Simulation summary

According to PBEsol+D3, HgCd₃Sb₄S₈Cl₄ (Pm, monoclinic) (remark: doubtful: it includes the strain energy of another functional's geometry) has a ΔE_mix vs. Pnma CdSbS₂Cl and Pnma HgSbS₂Cl of -0.137 meV per atom.